First-principles data

Hf2Sn intermetallic (C2/m) was studied in r²SCAN, where its crystallographic density D_x equals 11.98 g cm⁻³, its energy above the convex hull of competing phases equals 26 meV/atom, its cohesive energy per atom equals 5.69 eV/atom and its D(E_F) equals 0.49 per eV per atom.
Within r²SCAN, the silver iridium oxide Ag2Ir2O7 (Imma) is found to have a crystallographic density D_x of 9.21 g cm⁻³, a cohesive energy per atom of 4.24 eV/atom and a D(E_F) of 0.363 per eV per atom.
RhBi3 intermetallic (Pnma) was studied in r²SCAN+rVV10, where its crystallographic density D_x equals 11.25 g cm⁻³, its energy above the convex hull of competing phases equals 41 meV/atom, its cohesive energy per atom equals 3.50 eV/atom and its D(E_F) equals 0.52 per eV per atom. In experiments on RhBi3 (Pnma), the density is 11.34 g/cm³ (powder, 293 K, annealed at 250 C, immersion in CCl4).
the yttrium zirconium oxide Y2Zr5O13 (R3) was studied in r²SCAN, where its crystallographic density D_x equals 5.77 g cm⁻³, its energy above the convex hull of competing phases equals 22 meV/atom and its cohesive energy per atom equals 7.46 eV/atom.
the cobalt titanium tantalum telluride Co3TiTa2Te6 (P31m) was studied in r²SCAN+rVV10, where its crystallographic density D_x equals 7.89 g cm⁻³ and its cohesive energy per atom equals 4.75 eV/atom.
Within r²SCAN, the lead tin oxide PbSn3O8 (Immm) is found to have a crystallographic density D_x of 7.61 g cm⁻³ and a cohesive energy per atom of 4.53 eV/atom.
Within r²SCAN, CsCa4Ta4VO16 (P21/c) is found to have a crystallographic density D_x of 6.36 g cm⁻³, an energy above the convex hull of competing phases of 3 meV/atom and a cohesive energy per atom of 6.68 eV/atom.
Within r²SCAN+rVV10, MgIn4Te4 (P-3m1) is found to have a crystallographic density D_x of 6.30 g cm⁻³, an energy above the convex hull of competing phases of 45 meV/atom, a cohesive energy per atom of 2.97 eV/atom and a D(E_F) of 0.38 per eV per atom.
ScCo4Bi intermetallic (F-43m) was studied in r²SCAN, where its crystallographic density D_x equals 9.36 g cm⁻³, its energy above the convex hull of competing phases equals 294 meV/atom, its cohesive energy per atom equals 4.19 eV/atom and its D(E_F) equals 1.34 per eV per atom.
Within r²SCAN, CuMgBe2AlO5 (R3m) is found to have a crystallographic density D_x of 4.06 g cm⁻³, an energy above the convex hull of competing phases of 110 meV/atom and a cohesive energy per atom of 5.69 eV/atom.
Within r²SCAN, Be2GeSiN4 (I-42m) is found to have a crystallographic density D_x of 4.14 g cm⁻³, an energy above the convex hull of competing phases of 6 meV/atom and a cohesive energy per atom of 5.47 eV/atom.
Within r²SCAN, the titanium rhenium oxide Ti5Re2O14 (P21/c) is found to have a crystallographic density D_x of 6.26 g cm⁻³, an energy above the convex hull of competing phases of 37 meV/atom and a cohesive energy per atom of 6.54 eV/atom.
the zirconium aluminum nitride Zr4AlN2 (Cmcm) was studied in r²SCAN, where its crystallographic density D_x equals 6.29 g cm⁻³, its energy above the convex hull of competing phases equals 53 meV/atom, its cohesive energy per atom equals 6.42 eV/atom and its D(E_F) equals 0.37 per eV per atom.
the aluminum iridium oxide AlIrO4 (Cmmm) was studied in r²SCAN, where its crystallographic density D_x equals 7.96 g cm⁻³, its energy above the convex hull of competing phases equals 41 meV/atom, its cohesive energy per atom equals 5.52 eV/atom and its D(E_F) equals 0.03 per eV per atom.
Within r²SCAN, Ca4Re25 intermetallic (I-43m) is found to have a crystallographic density D_x of 17.32 g cm⁻³, an energy above the convex hull of competing phases of 142 meV/atom, a cohesive energy per atom of 6.65 eV/atom and a D(E_F) of 0.65 per eV per atom.
the barium copper silicide BaCu2Si2 (I4/mmm) was studied in r²SCAN, where its crystallographic density D_x equals 5.65 g cm⁻³, its energy above the convex hull of competing phases equals 94 meV/atom, its cohesive energy per atom equals 4.09 eV/atom and its D(E_F) equals 0.39 per eV per atom.
the actinium rhodium silicide AcRhSi3 (C2/m) was studied in r²SCAN, where its crystallographic density D_x equals 7.26 g cm⁻³, its energy above the convex hull of competing phases equals 33 meV/atom, its cohesive energy per atom equals 5.35 eV/atom and its D(E_F) equals 0.29 per eV per atom.
Within r²SCAN, TiV4W8Hg2 (P21/c) is found to have a crystallographic density D_x of 14.45 g cm⁻³, an energy above the convex hull of competing phases of 28 meV/atom, a cohesive energy per atom of 5.93 eV/atom and a D(E_F) of 0.51 per eV per atom.
Within optB86b-vdW, the barium lanthanum arsenide Ba2La2As3 (R-3m) is found to have a crystallographic density D_x of 4.97 g cm⁻³, an energy above the convex hull of competing phases of 62 meV/atom and a D(E_F) of 0.36 per eV per atom.
Within r²SCAN, Sc7HfV7O28(CO4) (Cm) is found to have a crystallographic density D_x of 4.17 g cm⁻³, an energy above the convex hull of competing phases of 31 meV/atom and a cohesive energy per atom of 6.49 eV/atom.
Within GGA-PBEsol, PtSiS (P213) is found to have a crystallographic density D_x of 8.83 g cm⁻³ and an energy above the convex hull of competing phases of 29 meV/atom.
ZrCu4Ag intermetallic (F-43m) was studied in r²SCAN, where its crystallographic density D_x equals 9.03 g cm⁻³, its cohesive energy per atom equals 4.18 eV/atom and its D(E_F) equals 0.615 per eV per atom.
Within r²SCAN, TiNiCu2 intermetallic (I4/mmm) is found to have a crystallographic density D_x of 7.94 g cm⁻³, an energy above the convex hull of competing phases of 50 meV/atom, a cohesive energy per atom of 4.46 eV/atom and a D(E_F) of 0.65 per eV per atom.
Zr7VNi8As8 (Pm) was studied in r²SCAN, where its crystallographic density D_x equals 8.05 g cm⁻³, its energy above the convex hull of competing phases equals 29 meV/atom, its cohesive energy per atom equals 5.25 eV/atom and its D(E_F) equals 0.46 per eV per atom.
Within r²SCAN, the zirconium tantalum tin carbide Zr2TaSn2C2 (P-3m1) is found to have a crystallographic density D_x of 8.70 g cm⁻³, an energy above the convex hull of competing phases of 51 meV/atom, a cohesive energy per atom of 6.50 eV/atom and a D(E_F) of 0.34 per eV per atom.
KZr2TaON3 (R3m) was studied in GGA-PBEsol, where its crystallographic density D_x equals 7.62 g cm⁻³, its energy above the convex hull of competing phases equals 92 meV/atom and its D(E_F) equals 0.33 per eV per atom.
Within r²SCAN, CdTi4(AsO4)6 (P21/c) is found to have a crystallographic density D_x of 3.76 g cm⁻³, an energy above the convex hull of competing phases of 13 meV/atom and a cohesive energy per atom of 5.01 eV/atom.
Within r²SCAN+rVV10, Hg5Cd12GeSe6S12 (Cm) is found to have a crystallographic density D_x of 5.82 g cm⁻³, an energy above the convex hull of competing phases of 57 meV/atom and a cohesive energy per atom of 2.69 eV/atom.
the cesium scandium selenide CsSc6Se8 (P2/m) was studied in r²SCAN, where its crystallographic density D_x equals 4.39 g cm⁻³, its energy above the convex hull of competing phases equals 28 meV/atom, its cohesive energy per atom equals 4.89 eV/atom and its D(E_F) equals 0.34 per eV per atom.
Within r²SCAN+rVV10, Mg2Al2Te2Se3 (P-3m1) is found to have a crystallographic density D_x of 4.22 g cm⁻³, an energy above the convex hull of competing phases of 3 meV/atom and a cohesive energy per atom of 3.73 eV/atom.
Sr3Ca3RhPd2 intermetallic (Pnma) was studied in r²SCAN, where its crystallographic density D_x equals 4.44 g cm⁻³, its energy above the convex hull of competing phases equals 18 meV/atom, its cohesive energy per atom equals 3.23 eV/atom and its D(E_F) equals 0.37 per eV per atom.
the ytterbium tin phosphide YbSn2P2 (R-3m) was studied in r²SCAN+rVV10, where its crystallographic density D_x equals 6.65 g cm⁻³, its cohesive energy per atom equals 3.89 eV/atom and its D(E_F) equals 0.149 per eV per atom.